Calculated properties

a mean-field microkinetic model on RPBE//rev-vdW-DF2 (worse than guessing on published processes) predicts that thermal ALD of Cu on Cu(111) from [Cu(iPr-amd)]2, then O2, then H2 (doses: 10 Pa for 2 s then 100 Pa for 10 s then 100 Pa for 10 s, with 5 s purges, iPr-amd: N,N'-diisopropylacetamidinate) (remark: this model missed its lab check; the precursor already loosens a ligand as it lands; the model has no sink for the precursor's carbon, so any that stays limits growth; saturation is unsure, as dense layers rebuild the surface; no growth of Cu; that may be false, as this functional puts deposition too far uphill) has a net Cu deposition per ALD cycle at 400 °C of 0.00 atoms/nm².